{"compound": "ZrW2O7", "space_group": "No. 7", "method": "r²SCAN+rVV10", "volume [Å^3/atom]": 11.5}
{"compound": "Pd4Zn3", "space_group": "R-3", "method": "r2SCAN", "net magnetization [μB/atom]": 0.00}
{"compound": "BaLa5Ir3", "space_group": "No. 12", "method": "r2SCAN", "density [g cm⁻³]": 7.32, "decomposition energy ΔE_d (compound minus competing phases) [meV atom⁻¹]": 12, "E_coh [eV/atom]": 5.42, "D(E_F) [per eV per atom]": 0.67}
{"compound": "ZnFe2Mo2O10", "space_group": "P3m1", "method": "r²SCAN+U", "formation energy [eV/atom]": -1.71}